Calculated properties

As1 Br1 W1 (P-6m2, hexagonal), 4 GPa / LDA / mean density of states in a window of roughly ±0.2 eV centred on E<sub>F</sub> 0.736 states/eV per atom
Ga1 Ni3 Tl2 (P6<sub>3</sub>/mmc, hexagonal) / PBE / largest local magnetic moment (spin contribution) 0.000 μB
WHfCAl (R3m) / MACE-MPA-0 (machine-learned potential) / polycrystalline shear modulus in the Voigt-Reuss-Hill approximation 76.27 GPa / Hill Young's modulus E<sub>H</sub> 201.1 GPa / elastic stiffness constant C<sub>11</sub> 298.8 GPa / elastic stiffness constant C<sub>12</sub> 114.2 GPa / elastic stiffness constant C<sub>13</sub> 126.2 GPa / elastic stiffness constant C<sub>33</sub> 329.8 GPa
Al4 S1 Se3 (P3m1, trigonal), fixed Ga<sub>4</sub>Se<sub>3</sub>S cell / PET-OMat-S+D3(BJ) (machine-learned potential) (remark: without LO-TO splitting) / highest Γ-point phonon frequency 460 1/cm
Cd4 Mg2 Se3 Te3 (P3m1, trigonal), -2.4% strain applied along the [11-20] axis / r2SCAN (remark: doubtful: the differences between the cells may be largely numerical noise or rounding) / hole conductivity effective mass (directional harmonic mean) 0.337 m₀
Au1 Cu1 Fe2 Sb2 (P-4m2, tetragonal) / PBE / density ρ 9.969 g/cm³ / mean distance to the closest neighbouring atom 2.681 Å / unit-cell parameter a 3.706 Å / c lattice constant 7.466 Å / mean distance d<sub>avg</sub> of the 5 nearest atoms from the Sb site 2.743 Å
SnGe (F-43m) / PET-MAD-S 1.6 (machine-learned potential) / ΔE (vs. P2/c phase) -265.9 meV per atom
CuAu-type GaInAs<sub>2</sub> / r²SCAN0 / calculated min. direct gap 1.588 eV [experiment: Ga0.5In0.5As (alloy, F-43m): band gap 0.81 eV]
Hf3 N5 Nb2 (R-3m, rhombohedral) / r2SCAN / mean density of states in a window of roughly ±0.2 eV centred on E<sub>F</sub> 0.335 states/eV per atom
BaSrCaMgSi2O8 (P3m1), +1.5% uniaxial strain along [0001] / PBE0@PBE / calculated min. direct gap 7.160 eV
trigonal K<sub>2</sub>GeF<sub>6</sub>, +1.5% strain applied along the [0001] axis / LDA (remark: doubtful) / hole conductivity effective mass (directional harmonic mean) 4.825 m₀
Ge2 S3 Sn2 Te1 (Pmmm, orthorhombic) / PBE / mean atomic volume 24.4 Å³/atom